DFT results

h-BN, N_B defect, net spin moment: 1 μB for charge +1, 0 μB for charge 0
functional: HSE06
remark: such values missed their lab check
emission linewidth at 0 K for hole capture by the 0 charge state: 0.65 eV

a shorted capacitor of polar (Pca21) Hf0.5Zr0.5O2 (001) between N-ended TiN(111) electrodes, 8 cation planes thick, ordered alloy, rock-salt TiN strained to fit the film, abrupt single-domain model, polarization counted from cubic fluorite, with 1/2 O added for each outermost cation at its top interface, polarized toward the top interface
functional: PBEsol on r2SCAN+rVV10 geometries
remark: not checked against measurements; an electrode reconstructed; an electrode reconstructed in the reference capacitor; includes any change in the interface's reconstruction
O insertion energy at the stoichiometric interface (μO from O₂ at 0 K, no correction applied): -1.68 eV per O added

18.6 F/nm² adsorbed on the initially bare 4H-SiC (112̄0) surface, surface area of 1.07 nm² per cell
functional: r2SCAN+rVV10
remark: a rebuilt layer, which a real surface needn't reach; from a provisional projection
F-Si ICOHP (avg.), added F attached to 1 Si: -9.03 eV
mean ICOBI per F–Si bond, added F with 1 Si neighbours: 0.68

pristine tungsten (110) substrate, surface W atom (bonded to H and 10 W; level with the adsorbate-free surface's top heavy atom; one of 2 alike) beside the adsorbed product of the step AlHMe2 → AlMe2* + H*, at a coverage of 0.88/nm²
functional: RPBE ΔSCF on r2SCAN+rVV10 geometries
remark: its lab check passed, but had no case like this; the product may have lower forms
W 4f7/2 binding energy (referenced to the Fermi level, calibrated to one measured line): 31.21 eV
W 4f7/2 BE shift from the substrate signal: -0.19 eV

A-La₂O₃, Ge_La-Y_La pair, charge 0, spin 1/2, about Cs symmetry, nucleus: Ge with 4 O at 1.88 to 1.93 Å, part of the defect and with the most spin
functional: HSE06
remark: this charge is never the stable one; the isotropic part lacks core polarization
⁷³Ge A-tensor principal component with the smallest absolute value: -693 MHz
⁷³Ge principal hyperfine coupling constant of intermediate magnitude: -693 MHz
principal ⁷³Ge HFCC of greatest magnitude: -731 MHz

Ru atom inserted into amorphous MgAl₂O₄, charge state 0, ground-state site in each structural model, averaged over models
functional: HSE06 on r2SCAN geometries
remark: not checked against measurements; a learned potential made the glass
solution energy referenced to the isolated Ru atom: -1.44 eV

O vacancy with added OH near the interface of nitrided SiO2 on the polar faces of 4H-SiC, 0.9 Å from interface 1 on the nitrided amorphous SiO₂ side, Si face (0001) of 4H-SiC
functional: r2SCAN
remark: one site in one model; shallow levels aren't counted; a lower structure may be missing
lowest-energy charge state throughout the 4H-SiC gap: 1 e

amorphous gallium-zinc oxide (2:1 Ga:Zn), Ga atom (bonded to 4 O; 2.88 Å from the defect) at interstitial H (charge -1; as H on metal; nearest metals Ga at 1.6 Å, Ga at 2.5 Å, Ga at 2.9 Å, Ga at 3.0 Å and Ga at 3.2 Å)
functional: r2SCAN
remark: such values missed their lab check; a learned potential made the glass; usually not the lowest form at this charge
⁷¹Ga QCC (C_Q): 13.1 MHz
asymmetry parameter of the nuclear quadrupole interaction: 0.37

SiF₃-N(SiH₃)₂ + HF reaction in water (Si–N bond breaking, silicon nitride cluster model), plus 4 explicit H2O, etchant conc. 1 M, proceeding associatively on a path other than the lowest found
functional: ωB97M-V/C-PCM//B3LYP-D4
remark: this method missed its lab check; ωB97M-V's Si-N barriers are far below those from measured etch rates
activation free energy at 25 °C (largest rise from the reactants or any earlier minimum): 44.9 kJ mol⁻¹

Si, Zn_Si-Coᵢ pair, charge -1, spin 1, about C3v symmetry, nucleus: Si with 4 Si at 2.35 to 2.36 Å, 4.53 Å from the atom with the most spin, mean of 3 alike
functional: HSE06
remark: the isotropic part lacks core polarization
²⁹Si HFC Axx (principal value of smallest magnitude): -3.63 MHz
²⁹Si principal hyperfine coupling constant (intermediate in magnitude): -3.75 MHz
²⁹Si principal hyperfine coupling constant of largest magnitude: -4.91 MHz

bixbyite In2O3 [Ia-3], W on In's site next to interstitial O, charge +1, C1 symmetry, local vibrational mode: the highest of 5, mainly a stretch of W-O
functional: r2SCAN
remark: its lab check passed, but had no case like this
isotopic shift in harmonic frequency when the defect's ¹⁶O is replaced by ¹⁸O: -24.6 cm-1
Δω_harm (¹⁶O → ¹⁸O, one O at 2.39 Å from the defect O): -8.8 cm-1

amorphous indium-zinc oxide (1:1 In:Zn), O atom (bonded to 4 In; 3.80 Å from the defect) at interstitial H (charge +1; as a hydroxyl; nearest metals Zn at 2.5 Å, Zn at 2.5 Å, In at 2.7 Å, In at 3.0 Å and In at 3.0 Å)
functional: r2SCAN
remark: such values missed their lab check; a learned potential made the glass
oxygen-17 quadrupolar coupling C_Q: -3.47 MHz
asymmetry parameter of the nuclear quadrupole interaction: 0.29

Al1 Ru1 [Pm3̄m, #221], Ca diffusion by exchange with a vacancy, substitutional on the Ru site, paired with V_Ru
functional: r2SCAN
net Bader charge of the Ca atom in the transition state: 1.14 e
magnetic moment of Ca at the transition state: 0 μB
saddle-point relaxation volume: 15.5 Å3
shortest Ca–Al separation in the transition-state geometry: 2.75 angstrom
shortest Ca–Ru separation in the transition-state geometry: 2.89 angstrom

bare non-crystalline Al₂O₃, surface Al atom (bonded to 5 O, and to O of the adsorbate; 0.9 Å below the adsorbate-free surface's top heavy atom) beside intact adsorbed acetylacetone (enol), at a coverage of 0.90/nm²
functional: r2SCAN on r2SCAN+rVV10 geometries
remark: one small patch, and a learned potential made the glass; at best metastable, as a reacted form is lower
Bader effective charge of aluminum in the ground state: 2.52 e
q_Bader(Al) with the core hole (hole charge included): 2.99 e

near-interface Ga dangling bond (3 × N back bonds) with OH added, SiO₂ on polar GaN faces, 0.6 Å inside GaN from interface 1, SiO₂/GaN on the (0001) Ga face
functional: HISS
remark: one site in one model; the site was built around H, so may be tight; a lower structure may be missing; the passivant also bonds to other atoms; its depth differs with its charge; not checked against measurements
OH binding energy (positive = bound), free-radical reference, Fermi level at the top of the GaN valence band: 1.90 eV

HfZrO4 [Pc], interstitial O, polar orthorhombic phase, Hf and Zr in alternate (001) planes, charge -2, C1 symmetry, local vibrational mode: the only one
functional: r2SCAN
remark: may lie within the host's longitudinal optical band
mode KE fraction on one nearby O: 0.26
modal KE fraction (O neighbor, 2.29 Å from defect O): 0.15
modal KE fraction (O neighbor, 2.38 Å from defect O): 0.14
kinetic energy distribution (KED) fraction for the O atom in the defect: 0.11
modal KE fraction (O neighbor, 2.43 Å from defect O): 0.04

amorphous In-Ga-Zn oxide (In:Ga:Zn = 4:1:1), O atom (bonded to 4 In; 2.90 Å from the defect) at interstitial H (charge -1; as a hydroxyl; nearest metals Ga at 2.5 Å, Ga at 2.5 Å, In at 2.6 Å, In at 2.7 Å and In at 2.8 Å)
functional: r2SCAN
remark: such values missed their lab check; a learned potential made the glass; the structure isn't a minimum in HSE06; metals trap two of the electrons, and in HSE06 such forms are almost never as stable as charge +1
oxygen-17 quadrupolar coupling C_Q: 1.59 MHz
asymmetry parameter of the nuclear quadrupole interaction: 0.88

aqueous cleavage of the Ge-Si bond of Ge(OH)-Si at a corner of a ten-atom cage cut from silicon and capped with H, as on a (111) face, with Si elsewhere (a cluster model of SiGe) by OH⁻, plus 3 explicit H2O, etchant conc. 1 M, proceeding associatively on a path other than the lowest found
functional: r2SCAN-D4/SMD//B3LYP-D4
remark: this method missed its lab check; ωB97M-V's barriers for Ge and SiGe are far above those from measured etch rates
activation free energy at 25 °C (largest rise from the reactants or any earlier minimum): 86.5 kJ mol⁻¹

α-cristobalite SiO₂(101) surface with 4.9 single silanol groups per nm², band of the rock of CH3 bonded to Al (mixed with the motion of the slab's own bonds; 2 modes per cell) at the reacting site after the step O-SiMe3* + AlMe2(OiPr) → O-AlMe(OiPr)* + SiMe4 (earlier: SiMe3(NMe2) binds at O-H and loses NMe2 as HNMe2), in-plane cell area of 1.6 nm²
functional: rev-vdW-DF2
remark: such values missed their lab check in r2SCAN+rVV10; the product may have lower forms; less sure, as it couples to atoms that were held
harmonic freq. (intensity-weighted avg.): 640 cm-1

bare Ir(111), W atom (in F5W; bonded to 5 F, and to Ir of the surface) of the adsorbed product of the step WF6 → WF5* + F*, coverage 0.98 per nm²
functional: r2SCAN ΔSCF on r2SCAN+rVV10 geometries
remark: its lab check passed, but had no case like this; its calibration, in a metal, may not carry over; the product may have lower forms; less sure for a transition metal in a compound
W 4f7/2 binding energy (referenced to the Fermi level, calibrated to one measured line): 34.24 eV

O interstitial near the Al₂O₃/Al₀.₂₅Ga₀.₇₅N(0001) interface, 0.5 Å into the Al0.25Ga0.75N from interface 1, the Ga face, (0001), of Al0.25Ga0.75N against Al2O3, bonded to 1 Al + 3 Ga at charge +2, bonded to 1 Al + 2 Ga at charge -2
functional: HSE06
remark: one site in one model; its depth differs with its charge; this method missed its lab check
isotropic HFCC (14N) of the atom with the largest spin population, charge state -1: 24.6 MHz

W on Si's site near the interface of pseudomorphic Si0.75Ge0.25 on Si(001), depth 2.1 Å in Si₀.₇₅Ge₀.₂₅ from interface 1, 4 Si nearest neighbours
functional: TASK
remark: one site in one model
energy of the 0/-1 transition level relative to the valence-band edge of Si₀.₇₅Ge₀.₂₅: 0.77 eV

Ge(100)-(2×1) fully covered by SH–Ge–Ge–H dimers, all oriented the same way within the row, etch step (*Ge)2(*GeH)Ge(SH) + HF(g) → (*Ge)2(*GeH)GeF + H2S(g) (HF replacing SH), reactive Ge, pre-reaction bond lengths S 2.27, Ge 2.45, Ge 2.46, Ge 2.51 Å, 2.27 Å bond broken, 1.28 nm² supercell
functional: transition-state theory on HSE06-D3(BJ)//r2SCAN+rVV10
remark: r2SCAN+rVV10 missed its lab check on barriers
log₁₀[r(1 Torr, 25 °C)/s⁻¹] for reaction from the gas phase (r per free site): -11.8
log₁₀[r(1 Torr, 250 °C)/s⁻¹] for reaction from the gas phase (r per free site): -5.5
log₁₀[r(1 Torr, 600 °C)/s⁻¹] for reaction from the gas phase (r per free site): -2.1
log10 k (k in s⁻¹, reaction from the adsorbed state, 25 °C): -8.8
log10 k (k in s⁻¹, reaction from the adsorbed state, 250 °C): 0.3
log10 k (k in s⁻¹, reaction from the adsorbed state, 600 °C): 5.2

amorphous oxide with a metal composition of In:Ga:Zn = 1:1:2, Ga atom (neighbours O at 1.90, 2.00, 2.03, 2.09 and 2.17 Å; H at 1.72 Å; nearest metal In at 2.93 Å; 1.72 Å from the defect) at interstitial H (charge -1; as H on metal; nearest metals Ga at 1.7 Å, Zn at 2.2 Å, In at 2.2 Å, Zn at 2.8 Å and In at 3.1 Å)
functional: r2SCAN
remark: not checked against measurements; a learned potential made the glass; usually not the lowest form at this charge; without the cell's charged background, about 0.2 eV higher per unit of positive charge; with the core hole its sign may differ
ΔEB(Ga 1s, initial state) with respect to the pristine-film Ga average: 0.19 eV
defect-induced initial-state shift in the Ga 1s binding energy of the same atom: -0.23 eV

substitutional Na on the W site in amorphous W₆₄B₂₀N₁₆, average over sites
functional: r2SCAN
remark: not checked against measurements; a learned potential made the glass; only 2 sites gave a value; sites were chosen for an easy hop of the host's atom
binding energy of the solute–V_W pair at neighbouring sites (positive = bound): 0.77 eV

SiMe3Cl adsorbed on β-Si3N4(0001) with 6.0 Si-H and 6.0 NH per nm², molecular adsorbate, areal density 0.67 nm⁻²
functional: r2SCAN+rVV10
E_def,surf: 0.01 eV
adsorbate distortion energy: 0.01 eV
interaction energy between the deformed adsorbate and the deformed surface: -0.50 eV
adsorption energy contribution from nonlocal vdW correlation: -0.29 eV

first transition state in the aqueous cleavage of the Si-C bond of Si(OH)3-CH2SiH3 (a cluster model of SiC or SiCO) by HF, 6 further explicit waters, etchant at 1 mol/L, dissociative path; at this point: H transfer
functional: ωB97M-V/SMD//B3LYP-D4
Si-C WBO (bond to leaving group): 0.51
central Si atomic charge (IAO): 1.90 e
leaving C atom charge (IAO): -1.13 e

baddeleyite-type HfO₂, F_O-In_Hf pair, O site, CN = 3 (Hf), d_avg = 2.08 Å, M = 1 μB (q = +1), 0 μB (q = 0)
functional: HSE06
remark: such values missed their lab check
accepting-mode phonon energy ħΩ for charge state +1, along the +1/0 configuration coordinate: 26 meV
E(q = 0, Req of q = +1) − E(q = 0, Req of q = 0): 1.25 eV
Huang-Rhys parameter for charge state 0, from the relaxed geometry of charge state +1: 36
accepting-mode phonon energy ħΩ for charge state 0, along the +1/0 configuration coordinate: 29 meV
PL band width W(0 K) for electron capture by the +1 state: 0.54 eV

alpha-As₂Te₃, Niᵢ defect
functional: DD-RSH-CAM
remark: a lower state may be missing; spin-orbit coupling matters here, and is left out; a less sure level; less sure for a partly filled d or f shell; a charge may not be stable; this method missed its lab check
(2+/+) thermodynamic transition level below the conduction band edge: 0.47 eV

amorphous Ga-Zn oxide (Ga:Zn = 1:2), Zn atom (neighbours O at 1.93, 1.96 and 2.07 Å; nearest metal Zn at 3.00 Å; 1.74 Å from the defect) at an O vacancy with one H 2.9 Å away (charge 0; as H on metal; the missing O was bonded to 1 Ga and 3 Zn; the metals nearest to the vacant site are Zn at 1.7 Å, Zn at 1.9 Å, Ga at 3.4 Å, Zn at 3.4 Å and Ga at 3.6 Å)
functional: LAK on r2SCAN geometries
remark: not checked against measurements; a learned potential made the glass; the isotropic part lacks core polarization; this form is never the stable one in HSE06
⁶⁷Zn Fermi contact coupling constant: 280 MHz
⁶⁷Zn hyperfine coupling Axx (smallest-magnitude principal value): 270 MHz
intermediate-magnitude principal value of the ⁶⁷Zn hyperfine tensor: 274 MHz
largest-magnitude principal value of the ⁶⁷Zn hyperfine tensor: 296 MHz

Ru [P6₃/mmc, #194], brittle cleavage along a (0001) sheet of Co solutes occupying Ru lattice sites, 1 Co per 2 primitive in-plane unit cells (planar density 7.9 × 10¹⁴ cm⁻²), electrically neutral cell, fracture plane between layers initially 2.13 Å apart
functional: RPBE on rescaled r2SCAN geometries
remark: the same calculation in r2SCAN missed its lab check
change in relaxed ideal work of fracture per Co atom (energy at the new surface minus that in the bulk, negative if embrittling): -0.24 eV
relative change in relaxed work of separation with respect to the pure crystal: -6.2 %

O-vacancy–H complex near the SiO₂/Si₀.₇₅Ge₀.₂₅(001) interface (Si₀.₇₅Ge₀.₂₅ strained to Si), 1.8 Å into the a-SiO₂ from interface 1
functional: r2SCAN
remark: one site in one model; its depth differs with its charge; not checked against measurements
binding energy with respect to atomic H (positive = exothermic binding), q = 0 → 0: 1.75 eV
energy cost of removing the bound H as a free atom with EF at mid-gap of Si₀.₇₅Ge₀.₂₅: 1.75 eV
energy released on binding a free H atom with the Fermi level at the bottom of the Si₀.₇₅Ge₀.₂₅ conduction band: 1.78 eV